Calculated properties

1. bare β-Si3N4 (0001) surface, F atom (bonded to N; one of 3 alike) of intact adsorbed NF3, areal coverage of 0.67 per square nanometer: r2SCAN on r2SCAN+rVV10 geometries (remark: the surface is metastable, as it has a lower form; at best metastable, as a reacted form is lower) Bader charge of F (ground state) -0.24 e, range of the initial-state F 1s shifts over the like atoms (highest less lowest) 0.09 eV
2. amorphous indium zinc oxide with an atomic In:Zn ratio of 5:1, Zn atom (bonded to 4 O; 3.43 Å from the defect) at interstitial H (charge -1; as a hydroxyl; nearest metals Zn at 2.5 Å, In at 2.7 Å, In at 2.9 Å, In at 2.9 Å and In at 3.1 Å): HSE06 on r2SCAN geometries (remark: such values missed their lab check; a learned potential made the glass; it may ionize in a larger cell; metals trap two of the electrons, and in HSE06 such forms are almost never as stable as charge +1; includes a lasting rearrangement of the glass) quadrupole coupling C_Q of ⁶⁷Zn -25.5 MHz
3. reaction of adsorbed AlH2 with adsorbed CuCl to form adsorbed AlH2Cl and an adsorbed copper atom on Al/Cu-terminated η2-CuAl(001), with cell axes ordered b < c < a: harmonic transition-state theory on optB88-vdW//rev-vdW-DF2 (remark: the same calculation in rev-vdW-DF2 missed its lab check on barriers; the saddle is only one stage's, and another may be higher; DFT didn't follow the whole path) log10 of the forward rate constant in s⁻¹ (200 °C, per site at unit coverages) 8.0, log10 of the forward rate constant in s⁻¹ (300 °C, per site at unit coverages) 8.7, log10 of the forward rate constant in s⁻¹ (400 °C, per site at unit coverages) 9.3, log10 of the backward rate constant in s⁻¹ (300 °C, per site at unit coverages) 9.9
4. one Cl adatom on the S-terminated face of free-standing Janus WSSe monolayer (2H phase): HSE06 hybrid DFT (remark: such sites, shapes and spins missed their lab check) net spin moment (charge +1) 0.0 μB, distance from the Cl atom to its nearest neighbour, S (charge +1) 2.02 Å, height of the Cl atom above the sheet's outer atomic plane (charge +1) 1.90 Å, Bader charge of the Cl atom (charge +1) -0.15 e, net spin moment (charge 0) 1 μB, distance from the Cl atom to its nearest neighbour, S (charge 0) 2.48 Å
5. reaction SiH3CH3* → SiH2CH3* + H* on Ni-terminated δ-Ni2Si(100) (axes b < a < c) precovered with 2.9 PF3 per nm², slab cell with a surface area of 1.05 nm²: rev-vdW-DF2 (remark: not checked against measurements; it may split as it lands; the layer rearranges into a higher form than its reference, and a lower one may exist) reaction energy (each species adsorbed separately) -0.45 eV
6. Pca2₁ Hf0.5Zr0.5O2 with 3.12% Sr on cation sites, compensated by vacancies on 1.56% of O sites, (111)-oriented film at -2% epitaxial strain, biaxial, one Zr16Hf15SrO63 special quasirandom structure, uniform switching through the t-phase: r2SCAN+rVV10 (remark: the tetragonal structure is distorted) volume per cation site (at the transition state) 33.35 Å³, theoretical band gap (at the transition state) 4.11 eV
7. diffusion of the pair of substitutional Sn and a vacancy on Al sites along the Σ5 (310)[001] symmetric tilt grain boundary in θ-CuAl2: RPBE (remark: not checked against measurements) segregation energy from the same defect in bulk CuAl2 (negative if bound) -0.97 eV
8. hydrogen-terminated 4H-SiC(0001) with one Si-H bond per top-layer Si atom, etch step (*C)3Si• + HCl(g) → (*C)3SiCl + H(g) (the dangling bond taking Cl from HCl), A_cell = 0.98 nm²: RPBE//r2SCAN+rVV10 (remark: r2SCAN+rVV10 missed its lab check on barriers; on the hexagonally stacked one of this polytype's two terraces; semilocal DFT tends to lower or remove radicals' barriers) activation barrier (from the adsorbed state) 0.61 eV, transition-state energy (relative to the separated reactants) 0.64 eV, reverse barrier (from the adsorbed products) 0.41 eV, overall barrier (largest rise from any state to a later one, desorption included) 0.64 eV